1. MnZr2Se4 (C2/m): r2SCAN meta-GGA resistivity times mean free path along worst axis 79.3 ×10⁻¹⁶ Ω m²
2. NbPd12Cu3 (P4/mmm): r2SCAN meta-GGA resistivity times mean free path along worst axis 30.0 ×10⁻¹⁶ Ω m²
3. Fe5Pt6Cu (Cmmm): r2SCAN meta-GGA resistivity times mean free path along worst axis 15.8 ×10⁻¹⁶ Ω m², spin polarisation of current 74 %
4. SrAuZn (C2/m): r2SCAN meta-GGA resistivity times mean free path along worst axis 26.7 ×10⁻¹⁶ Ω m²
5. Mg7Ag2Au2 (Imm2): r2SCAN meta-GGA resistivity times mean free path along worst axis 16.6 ×10⁻¹⁶ Ω m²
6. SrTl2 (P63/mmc): r2SCAN meta-GGA resistivity times mean free path along worst axis 48.7 ×10⁻¹⁶ Ω m²
7. Ba2Zn6Si3 (P-62m): r2SCAN meta-GGA resistivity times mean free path along worst axis 69.0 ×10⁻¹⁶ Ω m²
8. Y2Zr3Sn4 (P21/c): r2SCAN meta-GGA resistivity times mean free path along worst axis 40.0 ×10⁻¹⁶ Ω m²
9. Ta3NbSn (C2/c): r2SCAN meta-GGA resistivity times mean free path along worst axis 27.9 ×10⁻¹⁶ Ω m²
10. WMo2Cr (P4/mmm): r2SCAN meta-GGA resistivity times mean free path along worst axis 10.8 ×10⁻¹⁶ Ω m², spin polarisation of current -26 %
11. Cu5AgAu4 (Pmmm): r2SCAN meta-GGA resistivity times mean free path along worst axis 9.63 ×10⁻¹⁶ Ω m²
12. Sr2ZnGa4Ge3 (P-4m2): r2SCAN meta-GGA resistivity times mean free path along worst axis 191 ×10⁻¹⁶ Ω m²